First-principles data

* c-Si (Fd-3m) containing 1.5×10²¹ Al atoms per cm³ on lattice sites (3.12 at.%), periodic array of neutral dopants, at the undoped r2SCAN lattice, no spin-orbit coupling: TASK on r²SCAN geometries (remark: the same calculation in HSE06 missed its lab check) calculated doping-induced band gap change between the host-like band edges -0.106 eV
* (-111)-oriented monoclinic HfO2 after surface hydroxylation (2.3 × 10¹⁴ terminal and 2.3 × 10¹⁴ bridging OH groups/cm²), surface Hf atom (bonded to 7 O; 1.5 Å below the adsorbate-free surface's top heavy atom) beside intact adsorbed SF6, coverage 0.76 per nm²: HSE06 ΔSCF on r²SCAN+rVV10 geometries (remark: its lab check passed, but had no case like this; its calibration, in a metal, may not carry over; less sure for a transition metal in a compound) Hf 4f7/2 core ionization energy (relative to the vacuum level of the surface with no adsorbate, calibrated using one experimental peak) 21.65 eV
* gaseous Mo(NtBu)2, name: bis(tert-butylimido)molybdenum: binary-encounter-Bethe (BEB) theory on Hartree-Fock orbitals with an ωB97M-V threshold (remark: not checked against measurements; Hartree-Fock's electronic state may differ from DFT's; a ground state's spin is unsure) σ_max (total electron-impact ionization) 29.7 Å², electron energy E_max at peak ionization cross section 75 eV
* corundum (aluminum oxide), cobalt atom occupying an aluminum lattice site: r²SCAN shortest Co–O separation, defect charge +2 1.83 Å, cobalt displacement from the lattice site in the +2 charge state 0.08 Å, shortest Co–O separation, defect charge +1 1.86 Å, cobalt displacement from the lattice site in the +1 charge state 0.07 Å, shortest Co–O separation, defect charge -1 1.96 Å, cobalt displacement from the lattice site in the -1 charge state 0.11 Å
* alpha-Ga2O3 (R-3c), Y on Ga's site, neutral, 1e20 defects/cm³: HSE06 (partly with r²SCAN force constants) + T-matrix and Boltzmann transport (remark: the same calculation in r2SCAN missed its lab check) mean defect-induced phonon scattering rate at 1.5 THz 0.91 ns⁻¹, mean defect-induced phonon scattering rate at 2 THz 3.5 ns⁻¹, mean defect-induced phonon scattering rate at 3 THz 53 ns⁻¹, mean defect-induced phonon scattering rate at 4 THz 80 ns⁻¹, mean defect-induced phonon scattering rate at 6 THz 39 ns⁻¹, mean defect-induced phonon scattering rate at 8 THz 90 ns⁻¹
* amorphous multicomponent oxide with In, Ga and Zn cations in a mole ratio of 1:2:1, Ga atom (bonded to 4 O; 1.95 Å from the defect) at an O vacancy (charge +2; the missing O was bonded to 1 In and 2 Ga; nearest metals Ga at 2.0 Å, In at 2.4 Å, Ga at 2.6 Å, Zn at 2.6 Å and In at 3.2 Å): LAK on r²SCAN geometries (remark: such values missed their lab check; a learned potential made the glass; includes a lasting rearrangement of the glass; the sign means little, as η is near 1) nuclear quadrupole coupling constant C_Q of ⁷¹Ga -19.0 MHz
* amorphous Si3N4 with 4.3 NH2 and 4.3 NH per nm², reaction SiH2I2 → SiH2I* + I*, 1.16 nm² cell: optB88-vdW//r²SCAN+rVV10 (remark: not checked against measurements; its edge-sharing tetrahedra may be unusually reactive; one patch of a glass that a learned potential made; the slab has a lower form) adsorbed-product state energy with respect to the isolated reactants -1.01 eV
* adsorbed SiCl4 on NiSi(111) (mixed Ni/Si termination, 2.6 Si/nm² preadsorbed), 1.16 nm² cell: rev-vdW-DF2 longest Cl-Si bond length in the adsorbate 2.04 Å
* Ni at the (10-11)[1-210] symmetric tilt grain boundary in hcp Ru, one solute atom per 0.66 nm²: GGA-PBEsol (remark: the same calculation in r2SCAN missed its lab check) energy change on moving the solute from a substitutional site in bulk Ru to the most stable segregation site -0.50 eV
* clean Mo(110) surface, reaction Hf(NMe2)4 → Hf(NMe2)3* + NMe2* (Hf(NMe2)4 = tetrakis(dimethylamido)hafnium) at a full inhibitor layer of aniline (bound by aniline → C6H6N* + ½ H2; 2.6 per nm²), 1.54 nm² cell, gas at 10 Pa: transition-state theory on r²SCAN+rVV10 (remark: not checked against measurements; from a constrained structure, not a true saddle; with estimated vibrations) base-10 logarithm of the Arrhenius A factor for reaction from the adsorbed precursor state in s⁻¹ at 250 °C 9.0, base-10 logarithm of the unimolecular rate constant from the adsorbed state in s⁻¹ at 250 °C -21.6
* ordinary Si-Si bond close to the interface of SiO2 with Si0.5Ge0.5(001) coherently strained to Si, 1.6 Å into the Si0.5Ge0.5 from interface 1, total charge 0, reaction: Si-Si + H2 → Si-H + H-Si: HSE06 (remark: one path at one site in one model; the reactants have a lower arrangement; not checked against measurements) energy of the reaction-path starting point relative to the neutral site and H2 at infinite separation 0.80 eV
* amorphous SiO2 with 2.1 OSiMe3 and 2.1 OH per nm², surface C atom (bonded to 3 H and Si; 0.3 Å below the surface's top heavy atom; one of 9 alike): r²SCAN+rVV10 (remark: one small patch, and a learned potential made the glass; the surface is metastable, as it has a lower form) internuclear distance of the carbon-hydrogen bond 1.09 Å, internuclear distance of the carbon-silicon bond 1.86 Å
* the gas-phase reaction AlH2Cl → AlH + HCl: ωB97M-V//PBE0-D3(BJ) (remark: not checked against measurements) ΔH^‡(298 K), single step 299.9 kJ/mol, one-step free-energy barrier, ΔG‡, at T = 298 K and p = 1 bar 296 kJ/mol, one-step free-energy barrier, ΔG‡, at T = 500 K and p = 1 bar 294 kJ/mol, one-step free-energy barrier, ΔG‡, at T = 700 K and p = 1 bar 292 kJ/mol
* TiAl (titanium aluminide) (P4/mmm, #123), F at a vacancy trap on the Ti sublattice, F next to 4 Ti, one Al atom moved from its own site to a site of Ti: r²SCAN (remark: run without spin, though r2SCAN would give the crystal moments; rough, from a coarse k-mesh) V_rel -2.2 Å^3
* Ru_Al at the Σ5 (310)[001] STGB of CsCl-type RuAl, substituting for Al 2.0 Å from the boundary plane, one antisite atom per 0.84 nm²: r²SCAN (remark: not checked against measurements) energy change on moving the solute from a substitutional site in bulk RuAl to the segregation site 0.30 eV
* gaseous ZrCl4(OMe2), name: tetrachloro(dimethyl ether)zirconium: binary-encounter-Bethe (BEB) theory on Hartree-Fock orbitals with an ωB97M-V threshold (remark: not checked against measurements; Hartree-Fock's electronic state may differ from DFT's) σ_max (total electron-impact ionization) 22.4 Å², electron energy E_max at peak ionization cross section 76 eV
* clean Si(100)-p(2×2) with buckled dimers, band of the antisymmetric C-H stretch of CH3 bonded to N (the lower in wavenumber of 2 such; one mode per cell) at the reacting site after the step Hf(NEtMe)4 → Hf(NEtMe)3* + NEtMe*, 1.2 nm² cell: GGA-PBEsol (remark: the product may have lower forms) ν̃_harm 2926 cm^-1
* ZrN (zirconium mononitride) (Fm-3m, #225), freestanding NW (wire axis ∥ [100], D = 0.78 nm), 18 atoms per repeat, as Zr9N9: RPBE on rescaled r²SCAN geometries DOS at E_F 0.549 states/(eV atom)
* the gas-phase reaction MoF(OH)4 → MoF(OH)3 + OH: ωB97M-V//PBE0-D3(BJ) (remark: not checked against measurements) bond-breaking enthalpy at 298 K 330.4 kJ/mol, reaction Gibbs free energy at 298 K and 1 bar 283 kJ/mol, reaction Gibbs free energy at 500 K and 1 bar 251 kJ/mol, reaction Gibbs free energy at 700 K and 1 bar 220 kJ/mol
* HfF4(100) facet, ligand transfer F* + SiHCl(CH3)2 → Cl* + SiHF(CH3)2, which hands Cl to a top Hf atom (originally bonded to 6 F), 1.52 nm² cell: ωB97M-V//r²SCAN+rVV10 (remark: not checked against measurements) reactant adsorption energy before reaction (negative means binding) -1.06 eV, E_rxn, isolated reactants to isolated products -0.16 eV, reaction energy to the adsorbed products, referenced to the separated reactants, excluding desorption -1.09 eV, desorption energy of the product molecule 0.94 eV
* SiC (silicon carbide) (P6_3mc, #186), substitutional N on the Si site at the (6,2) double Shockley stacking fault on the (0001) plane, 4H polytype, Zhdanov numbers counted towards the Si face, charge +1: HSE06 on r²SCAN geometries (VASP) (remark: not checked against measurements; uncertain by about 0.01 eV from the potential step across the fault) energy change on moving the guest from a bulk cubic site on its lower-energy side of the polar fault to the site nearest the fault plane (negative if bound) 0.113 eV, energy change on moving the guest from a bulk cubic site on its lower-energy side of the polar fault to the lowest-energy site near the fault (negative if bound) 0.054 eV
* gaseous InMe2(CH2Ph), name: (benzyl)dimethylindium: ωB97X-D3(BJ) zero-point energy 5.162 eV
* Pt2Si (diplatinum silicide) (I4/mmm, #139), vacancy-mediated Si self-diffusion jump, 3.95 Å jump with fractional vector -1, 0, 0: GGA-PBEsol (remark: not checked against measurements; the jump passes through an intermediate minimum) migration barrier 3.07 eV
* Pca2_1 ZrO2:Ta with 12.5% Ta and 3.12% charge-compensating vacancies, both on the cation sublattice, stress-free, one quasi-random Zr27Ta4O64 cell, lowest unconstrained path found for polarization reversal in 32 formula units: LDA (remark: not checked against measurements) ferroelectric switching barrier 30.5 meV per formula unit
* a Ge dangling bond (backed by three Ge) near the interface of Al2O3 on Ge(001), 0.3 Å into the Ge from interface 1, the upper (001) face of Ge against Al2O3: HISS (remark: one site in one model; shallow levels aren't counted; includes a wider rearrangement of the stack) thermodynamically stable charge state across the entire band gap of Ge 1 e
* Ru2Al3 (I4/mmm, #139), magnesium atom occupying an aluminum lattice site, the 2a Al site: r²SCAN (remark: not checked against measurements) relative formation energy of Mg (most stable site = 0) under extreme Ru-rich conditions, at which a native defect forms at no energy cost 0.04 eV, relative formation energy of Mg (most stable site = 0) under extreme Al-rich conditions, at which a native defect forms at no energy cost 0.96 eV, formation energy relative to the most stable Mg site, at the midpoint of the chemical potential range 0.04 eV
* an O vacancy holding one H in amorphous In-Zn oxide (In:Zn = 1:1), mean over sites: HSE06 (relaxed in HSE06) + transition-state theory with r²SCAN prefactors (remark: a learned potential made the glass; not checked against measurements; only 9 of 21 sites gave a value; in r2SCAN it would probably ionise first at some sites) log10 of the hop rate (s⁻¹) for the lowest-barrier H jump between metal atoms, charge state +1, 100 °C -5.3, log10 of the hop rate (s⁻¹) for the lowest-barrier H jump between metal atoms, charge state +1, 250 °C 0.1, log10 of the hop rate (s⁻¹) for the lowest-barrier H jump between metal atoms, charge state +1, 400 °C 3.1
* CH2⁻ formation by electron attachment to gas-phase H2CS with loss of a neutral sulfur atom: B2GP-PLYP-D3(BJ)//ωB97X-D3(BJ) (remark: not checked against measurements) thermodynamic energy threshold E_thr at 0 K 4.91 eV
* the reaction 2 RuAl(s) + Ru(tmm)(CO)3(g) → Al2O3(s) + 3 Ru(s) + 11/2 C(s) + 3/2 CH4(g), tmm: trimethylenemethane: r²SCAN+rVV10//rev-vdW-DF2 (remark: this method missed its lab check, putting depositions too far uphill) electronic energy change of the reaction, ΔE -11.76 eV, Gibbs free energy of reaction at 200 °C and 1 bar partial pressure of each gas -11.20 eV, Gibbs free energy of reaction at 300 °C and 1 bar partial pressure of each gas -11.08 eV, Gibbs free energy of reaction at 400 °C and 1 bar partial pressure of each gas -10.95 eV
* the gas-phase reaction ZnHBr → Zn + HBr: ωB97M(2)//PBE0-D3(BJ) (remark: not checked against measurements; the program warned about an electronic state) ΔH^‡(298 K), single step 288.9 kJ/mol
* w-aluminum nitride, interstitial argon: HSE06 (remark: the carriers may be the host's own; a lower state may be missing; not converged with the cell's size; this method missed its lab check on levels) zero-phonon line (ZPL) for electron capture at q = +1 3.95 eV, lattice relaxation energy for electron capture by the +1 charge state 1.16 eV, mean phonon energy E_ph for capture of an electron by the +1 charge state 86 meV, lower bound on the HR factor for electron capture at charge +1 13.4, classical electron capture barrier ΔE_b (initial charge +1) 1.68 eV, emission maximum assuming radiative electron capture by a center of charge +1 2.79 eV
* clean Cu(111) surface, N atom (bonded to 3 C; one of 2 alike) of intact adsorbed 1,3-dimethylimidazol-2-ylidene, coverage 1.14 per nm²: PBEsol ΔSCF on r²SCAN+rVV10 geometries (remark: not checked against measurements; the hole is probably overscreened in this small cell) core-level N 1s binding-energy shift (relative to N bonded to 3 C in gaseous IMe, after adding the adsorbate-free surface's work function) 0.00 eV